Q: What does HISS give for an O vacancy with added H and Cl near the interface of SiO2 on Si(001) (model 2) (distance from interface 1 into the Si: 0.8 Å) (remark: one site in one model; not checked against measurements)?
A: The passivation reaction energy (negative if exothermic) exchanging atoms with H2 molecules and Cl2 molecules at a Fermi level at mid-gap of Si is -1.11 eV and the passivation reaction energy (negative if exothermic) from HCl (Fermi level at mid-gap of Si) is -0.09 eV.